First-principles data

| Compound | Space group | Case | Functional | Remark | Energy of substitution [eV] |
|---|---|---|---|---|---|
| Cu4Sn3Bi | Pmm2 | Bi-site Sb (Sb_Bi), substituted fraction x = 1/4 | N12 | doubtful: it includes the strain energy of another functional's geometry | -0.29 |
| BaAgAuS2 | C2/m | Au-site Pb (Pb_Au), substituted fraction x = 1/6 | PET-OMat-S (machine-learned potential) | - | -0.81 |
| YGaAl2N4 | Pm | Ga-site Zn (Zn_Ga), substituted fraction x = 1/4 | PBEsol | - | 2.26 |
| HfNiP | Pnma | V substituting for Hf, 1 in 8 | N12 | doubtful: it includes the strain energy of another functional's geometry | 1.12 |
| Mo2Re2S5Te3 | Pm | S-site As (As_S) (site 4 of 5), substituted fraction x = 1/10 | r2SCAN | doubtful: it includes the strain energy of another functional's geometry | 0.53 |
| Ti2Ru3Sb2 | R3m | As substituting for Sb (11-fold site), 1 in 14 | r²SCAN+rVV10 | - | 0.18 |
| Ta5Mo4 | P-3m1 | Hf substituting for Ta (site 3 of 3), 1 in 20 | PBEsol | - | 0.53 |
| double perovskite Ba2ScSbO6 | - | Sb-site Sn (Sn_Sb), substituted fraction x = 1/4 | HSE06 | doubtful: it includes the strain energy of another functional's geometry | 2.51 |
| Au3In3Sb | R-3 | Sn substituting for In, 1 in 12 | r2SCAN | doubtful: it includes the strain energy of another functional's geometry | 0.32 |
| PdTe4 | Pmna | Te-site P (P_Te) (4-fold site), substituted fraction x = 1/32 | MACE-MPA-0 (machine-learned potential) | doubtful: it includes the strain energy of another functional's geometry | 0.49 |
| Sc4CSb2 | I4/mmm | Sb-site Bi (Bi_Sb), substituted fraction x = 1/10 | PBEsol | - | 0.52 |
| CrIr3 | Pm-3m | Ir-site Co (Co_Ir), substituted fraction x = 1/24 | r2SCAN | doubtful: it includes the strain energy of another functional's geometry | 0.59 |